Simulation summary

Crystal, Space group, System, Method, Remark, Surface energy γ [J m-2]
IrCo2Ga, No. 216, "(110) facet, 4.1 Å thin film", vdW-DF, doubtful: it includes the strain energy of another functional's geometry, 1.59
HgGeS, P3m1, "(11-20) surface, 10.7 Å film", DFT-LDA, doubtful: it includes the strain energy of another functional's geometry, 0.26
Ba2PtNi, No. 160, "(11-20) facet, 4.3 Å thin film", optPBE-vdW, doubtful: it includes the strain energy of another functional's geometry, 0.67
cadmium diarsenide, No. 92, "(001) facet, 5.1 Å thin film", HISS, doubtful: it includes the strain energy of another functional's geometry, 0.36
MgScGa, No. 189, "(10-10) facet, 18.1 Å thin film", GGA-PBEsol, -, 1.49
RhPt2B, No. 59, "(100) facet, 8.3 Å thin film", GGA-PBEsol, "doubtful: the cells may differ in a second way, such as a distortion that only some of them made, so their differences needn't come from the stated change", 2.17
Mg5Bi, P-62m, "(10-10) surface, 9.6 Å film", PET-OMat-S (machine-learned potential), -, 0.61
Sc4ZrRh5, No. 123, "(110) facet, 4.5 Å thin film", optB88-vdW, doubtful: it includes the strain energy of another functional's geometry, 1.66
In5NP3As, No. 8, "(010) facet, 8.1 Å thin film", r²SCAN, -, 0.64
Hf2O, No. 58, "(010) facet, 8.5 Å thin film", vdW-DF-cx, doubtful: it includes the strain energy of another functional's geometry, 2.99
LiSnS2, No. 166, "(10-10) facet, 8.7 Å thin film", HSE, doubtful: it includes the strain energy of another functional's geometry, 0.15
Ag2CuAl4, No. 44, "(010) facet, 9.6 Å thin film", PET-OMat-S (machine-learned potential), -, 0.94
Ti2NbAl5, No. 139, "(100) facet, 9.8 Å thin film", GGA-PBEsol, -, 1.84
Ga4AlPSb4, R3m, "(11-20) surface, 8.5 Å film", DFT-LDA, doubtful: it includes the strain energy of another functional's geometry, 0.62
Mg4YPt2, No. 136, "(001) facet, 11.1 Å thin film", vdW-DF, doubtful: it includes the strain energy of another functional's geometry, 1.15
Y2TeSe, No. 99, "(110) facet, 11.6 Å thin film", LDA+SOC, -, 0.54
LiTiSi2O6 clinopyroxene, No. 15, "(001) facet, 9.9 Å thin film", r2SCAN+D3(BJ), -, 1.90
ZrTiB4, P6/mmm, "(11-20) surface, 9.3 Å film", DFT-LDA, doubtful: it includes the strain energy of another functional's geometry, 4.26
Ir2CuZn, No. 99, "(110) facet, 7.7 Å thin film", PET-OMAD-S (machine-learned potential), -, 2.34
Sc6Sb5Te, No. 12, "(010) facet, 6.2 Å thin film", GGA-PBEsol, -, 1.28
SrPO3F, P21/c, "(001) surface, 10.3 Å film", HSE, -, 0.28
SrPt2GaGe, No. 129, "(100) facet, 8.6 Å thin film", TM, doubtful: it includes the strain energy of another functional's geometry, 1.12
Ir5InGa4, No. 123, "(110) facet, 8.5 Å thin film", HISS, doubtful: it includes the strain energy of another functional's geometry, 1.82
SrZnOTe, No. 186, "(11-20) facet, 8.3 Å thin film", N12, doubtful: it includes the strain energy of another functional's geometry, 0.37
Zn5S2SeTe2, No. 119, "(100) facet, 8.1 Å thin film", r²SCAN, -, 0.36
NbCo, No. 194, "(10-10) facet, 4.3 Å thin film", SevenNet-l3i5 (machine-learned potential), -, 2.17
Sr5N2S2, No. 12, "(100) facet, 11.3 Å thin film", PET-OMat-S+D3(BJ) (machine-learned potential), -, 0.57
HfZr2S6, No. 164, "(11-20) facet, 9.4 Å thin film", r²SCAN, -, -0.16
Ti3VC2N2, No. 8, "(010) facet, 7.4 Å thin film", HISS, doubtful: it includes the strain energy of another functional's geometry, 3.27
Ir2Co2NiAl5, P2/m, "(110) surface, 10.6 Å film", PET-OMat-S (machine-learned potential), -, 2.37
La2OSe2, No. 36, "(110) facet, 12.0 Å thin film", optPBE-vdW, doubtful: it includes the strain energy of another functional's geometry, 1.01
IrPt3Ni3, No. 148, "(0001) facet, 8.6 Å thin film", HISS, doubtful: it includes the strain energy of another functional's geometry, 1.45